Computed values

tetragonal Co2PdSc3 (P4/mmm), (110) facet, film thickness 6.7 Å / BEEF-vdW / spin polarisation near the Fermi level: -20.70 % / largest spin moment on one atom: 0.750 μB
In3GaSe4 (Pmm2), Sn substituting for Ga, 1 in 4 / DFT (LDA) (remark: doubtful: it includes the strain energy of another functional's geometry) / substitution energy: 1.02 eV